Computed values

- monoclinic Ta2V2C3 (space group C2/m, No. 12), temperature: 1600: PET-MAD, by classical dynamics at 300 K linear thermal expansion coefficient at 300 K from molecular dynamics with a universal interatomic potential 6.8 10⁻⁶/K
- trigonal InSnSb (space group P3m1, No. 156), temperature: 1200: PET-MAD, by classical dynamics at 300 K linear thermal expansion coefficient at 300 K from molecular dynamics with a universal interatomic potential 22.9 10⁻⁶/K
- orthorhombic LaNi4Si (space group Cmmm, No. 65), temperature: 1600: PET-MAD, by classical dynamics at 300 K linear thermal expansion coefficient at 300 K from molecular dynamics with a universal interatomic potential 12.6 10⁻⁶/K
- tetragonal Ce3O2Se3 (space group I4/mmm, No. 139), temperature: 1200: PET-OMat, by classical dynamics at 300 K linear thermal expansion coefficient at 300 K from molecular dynamics with a universal interatomic potential 15.9 10⁻⁶/K
- orthorhombic MgZr2N3 (space group Pnma, No. 62), temperature: 1600: PET-MAD, by classical dynamics at 300 K linear thermal expansion coefficient at 300 K from molecular dynamics with a universal interatomic potential 9.2 10⁻⁶/K
- monoclinic Pt3Si, temperature: 1600: PET-MAD, by classical dynamics at 300 K linear thermal expansion coefficient at 300 K from molecular dynamics with a universal interatomic potential 9.6 10⁻⁶/K
- C49 zirconium disilicide, temperature: 1600: PET-MAD, by classical dynamics at 300 K linear thermal expansion coefficient at 300 K from molecular dynamics with a universal interatomic potential 11.0 10⁻⁶/K
- antiperovskite Sc3InN (space group Pm-3m, No. 221), temperature: 1200: PET-MAD, by classical dynamics at 300 K linear thermal expansion coefficient at 300 K from molecular dynamics with a universal interatomic potential 14.2 10⁻⁶/K